Computed values

## Na2TiMo3O12 (No. 146)
r2SCAN meta-GGA results
magnetic moment: 0.00 μB per atom

## Sr2Cu2Ga (No. 15)
r2SCAN meta-GGA results
magnetic moment: 0.00 μB per atom

## tetragonal LaVO4 (I41/amd), temperature: 600
Boltzmann equation in PET-MAD (on a structure that the potential relaxed and DFT didn't) results
free path beyond which half of the heat is carried at 600 K by the Boltzmann equation in a learned potential: 11.2 nm

## CaBCl5 (Cm)
r²SCAN+rVV10 results
magnetic moment: 0.00 μB per atom

## 3R-InSe
r2SCAN meta-GGA results
theoretical Kane energy of the transition across the least direct gap: 3.09 eV
theoretical height of the onset of absorption above the band gap: 0.64 eV

## VSbO4 (No. 31)
r2SCAN meta-GGA results
volume: 16.6 Å³ per atom

## HfZrSe4S2 (No. 6)
r²SCAN+rVV10 results
density: 5.99 g/cm³
energy above competing phases: 0 meV/atom
cohesive energy: 5.00 eV/atom

## Ti4MoC4N (No. 166)
PBEsol, at 300 K with vibrations results
volume at 300 K with vibrations by PBEsol: 9.90 Å³ per atom

## Li3GaN2 (Ia-3)
HSE06 hybrid DFT results
theoretical band gap: 3.78 eV
lab value: optical gap = 4.15 eV (Li3AlN2 type, 298 K, optical absorbance and photoacoustic)

## NaNbN2 (No. 8)
r2SCAN meta-GGA results
formation energy: -0.99 eV per atom

## Bi2S3 (P-3m1), temperature: 300, bands: hse06, carriers: electrons, doping: 19
r²SCAN's bands fitted to HSE06's (with spin-orbit coupling) results
band gap of the bands used, in HSE06 with spin-orbit coupling: 0.76 eV

## InSbO3 (No. 62), temperature: 300
Boltzmann equation in PET-MAD, on a structure that the potential relaxed and DFT didn't results
share of the lattice thermal conductivity that is tunnelling between modes at 300 K by the Boltzmann equation in a learned potential: 6 %
share of the heat-carrying phonons' scattering that is by four-phonon collisions at 300 K by the Boltzmann equation in a learned potential: 4 %
free path beyond which half of the heat is carried at 300 K by the Boltzmann equation in a learned potential: 28.9 nm

## NaAsF6 (Pn-3)
r²SCAN, of the electrons alone, at long wavelengths results
birefringence: 0.000
refractive index: 1.348

## TiNbRu2 (No. 225)
isotropic Eliashberg theory in r²SCAN results
superconducting temperature by isotropic Eliashberg theory in r2SCAN: 16.7 K

## Ba2Nb2O5 (P4/mmm)
r2SCAN meta-GGA results
theoretical band gap: 0.00 eV

## LiMoBeB2 (No. 119)
r2SCAN meta-GGA results
density: 5.11 g/cm³
energy above competing phases: 227 meV/atom
cohesive energy: 4.78 eV/atom
states at Fermi level: 0.31 per eV per atom